Computed values

When the α-TiPt(110) surface (slab thickness = 8.2 Å) is calculated with r2SCAN, the surface energy γ is 2.03 J/m2.
When the (11-20) surface of YPtP in P-6m2 (6.1 Å film) is calculated with PET-MAD-S 1.6 (machine-learned potential), the surface energy γ is 1.53 J/m2.
We ran PBEsol on the SrAu₂Ag₂(100) surface in I4/mmm, no. 139 (slab thickness = 8.3 Å) and found that its surface energy γ is 0.93 J/m2.
When the Se(110) surface in Cmcm, no. 63 (slab thickness = 8.7 Å) is calculated with HSEsol (remark: doubtful: it includes the strain energy of another functional's geometry), the surface energy γ is 0.19 J/m2. Experiment gives Se (P3121) a mean surface energy of 0.291 J/m² (sessile drop).
When the SnPo(110) surface in F-43m, no. 216 (slab thickness = 12.7 Å) is calculated with HSE06 (remark: doubtful: it includes the strain energy of another functional's geometry), the surface energy γ is 0.00 J/m2.
When the ScHf₅C₆(010) surface in C2/m, no. 12 (slab thickness = 4.9 Å) is calculated with PBEsol, the surface energy γ is 3.98 J/m2.
When the Ir₃Co₄Pt(110) surface in P4mm, no. 99 (slab thickness = 9.3 Å) is calculated with HSE06 (remark: doubtful: it includes the strain energy of another functional's geometry), the surface energy γ is 2.32 J/m2.
We ran r2SCAN+rVV10 on the Co₄CuGa₅(110) surface in P4/mmm, no. 123 (slab thickness = 8.0 Å) (remark: doubtful: it includes the strain energy of another functional's geometry) and found that its surface energy γ is 1.67 J/m2.
We ran r2SCAN on the Nb₃IrPt₂(110) surface in P4/mmm, no. 123 (slab thickness = 6.0 Å) and found that its surface energy γ is 2.60 J/m2.
We ran PBEsol on the (110) surface of Mg5La2Y in I4/mmm (5.2 Å film) and found that its surface energy γ is 0.85 J/m2.
When the (10-10) surface of HfNi3Zn2 in P-3m1 (7.2 Å film) is calculated with PBEsol, the surface energy γ is 2.05 J/m2.
When the Ti₄AuZn(110) surface in P4/mmm, no. 123 (slab thickness = 4.2 Å) is calculated with PET-OMat-S (machine-learned potential), the surface energy γ is 1.64 J/m2.
We ran r2SCAN+SOC on the (111) surface of Hf6Al2N in Fm-3m (15.0 Å film) (remark: doubtful: it includes the strain energy of another functional's geometry) and found that its surface energy γ is 1.99 J/m2.
We ran PET-OMat-S (machine-learned potential) on the YbCuAs₂(100) surface in P4/nmm, no. 129 (slab thickness = 9.7 Å) and found that its surface energy γ is 1.11 J/m2.
When the Zr₂InAl(110) surface in Pmmm, no. 47 (slab thickness = 5.0 Å) is calculated with PET-OMat-S (machine-learned potential), the surface energy γ is 1.28 J/m2.
We ran BEEF-vdW on the FeTi₂Si₂(100) surface in P4/mbm, no. 127 (slab thickness = 9.0 Å) (remark: doubtful: it includes the strain energy of another functional's geometry) and found that its surface energy γ is 2.40 J/m2.
When the (100) surface of SrSnS2 in Pmn21 (8.3 Å film) is calculated with HSE06 (remark: doubtful: it includes the strain energy of another functional's geometry), the surface energy γ is 0.33 J/m2.
When the (11-20) surface of Sc4Ir3Ag in R-3m (11.4 Å film) is calculated with r2SCAN, the surface energy γ is 1.60 J/m2.
We ran r2SCAN on the (11-20) surface of BaRhCu2 in R-3m (8.5 Å film) and found that its surface energy γ is 1.11 J/m2.
When the (010) surface of Ag2SnSe3 in Fdd2 (19.2 Å film) is calculated with r2SCAN (remark: doubtful: it includes the strain energy of another functional's geometry), the surface energy γ is 0.32 J/m2.
We ran PBEsol on the Fe₉Ge(010) surface in C2/m, no. 12 (slab thickness = 6.0 Å) and found that its surface energy γ is 2.62 J/m2.
When the CaCoF₄(001) surface in I4₁/a, no. 88 (slab thickness = 5.5 Å) is calculated with r2SCAN, the surface energy γ is 0.62 J/m2.
We ran MACE-MPA-0 (machine-learned potential) on the Sc₄HfN₄(10-11) surface in R-3m, no. 166 (slab thickness = 11.0 Å) and found that its surface energy γ is 2.06 J/m2.
When the (001) surface of Mg3WO6 in P21/c (11.3 Å film) is calculated with HSE06, the surface energy γ is 1.16 J/m2.